A sheet of Pt4S5Te3 in Pm (1 layer) was studied in r2SCAN+D3(BJ), where its cleavage energy Ecl equals 0.52 J/m2.
Within PET-OMat-S (machine-learned potential), trigonal RbLiTeCl6 in P312 is found to have a compression modulus of 12 GPa.
Within MACE-MPA-0+D3(BJ) (machine-learned potential), rhombohedral BaTa2As2O11 in R-3m is found to have a Hill shear modulus of 43.73 GPa, a Hill-averaged Young's modulus of 110.5 GPa, a C11 of 174.4 GPa, a C12 of 75.98 GPa, a C13 of 40.94 GPa and a C33 of 90.48 GPa.
monoclinic K3ScH2F4 in C2/m was studied in GW (G₀W₀@r2SCAN), where its calculated energy gap equals 7.88 eV.
Within LDA, a neutral missing W atom in orthorhombic TiNbWRu in Pmmm (32 atoms/cell) is found to have a DOS near EF (about ±0.4 eV) of 0.686 states/eV per atom.
trigonal LaAuAsH in P3m1 was studied in PET-OMat-S (machine-learned potential), where its cell volume per atom equals 19.0 Å^3/atom.
Ca substituting for Cu in Cu2Al3 in P-3m1 (1 in 12) was studied in PBEsol (remark: doubtful), where its ΔE_sub equals 1.33 eV.
Within HSE06, the tetragonal HfZr3N4 (110) surface in P4/mmm (film thickness 11.4 Å) is found to have a vacuum work function of 2.04 eV.
Within r2SCAN, the tetragonal Nb4VMn5 (110) surface in P4/mmm (film thickness 8.5 Å) (remark: doubtful) is found to have a DOS near EF (about ±0.2 eV) of 0.682 states/eV per atom, a spin polarisation near the Fermi level of -5.73 % and a maximum spin magnetic moment on a single atom of 3.162 μ_B.
the hexagonal Zr4C2TeSe (11-20) surface in P-6m2 (film thickness 5.2 Å) was studied in HSEsol, where its DOS near EF (about ±0.2 eV) equals 0.307 states/eV per atom.
Within PBEsol, orthorhombic HfWAs2 in Pmc21 is found to have a cell volume per atom of 17.6 Å^3/atom.
A (001) slab of ZrAg4 (~14 Å thick ({110} of the parent cubic lattice), outermost Ag replaced by Cu) was studied in HSE06, where its DOS near EF (about ±0.2 eV) equals 0.384 states/eV per atom.